GeZr₂TiO₈ (space group C2/m) by PBEsol → enthalpy of formation -2.89 eV/atom
SnSiGe₂ (space group R3m) by PBEsol → enthalpy of formation 0.08 eV/atom